Crystal, System, Theory, Remark, Isotropic ²⁷Al hyperfine coupling a [MHz], Axial ²⁷Al hyperfine coupling b (A∥ = a + 2b) [MHz]
wurtzite AlN, "Be_Al-Mg_Al associate, charge 0, spin 1, about C1 symmetry, nucleus: Al with 4 N at 1.87 to 1.92 Å, 3.79 Å from the atom with the most spin", HSE06, the isotropic part lacks core polarization, -13.4, 1.10
sapphire (Al2O3), "C_Al-Hf_Al associate, charge +1, spin 1/2, about C3 symmetry, nucleus: Al with 6 O at 1.82 to 2.14 Å, 3.19 Å from the atom with the most spin, mean of 3 alike", DD-PBE0 on HSE06 geometries, this charge is never the stable one; the isotropic part lacks core polarization, 11.2, 1.33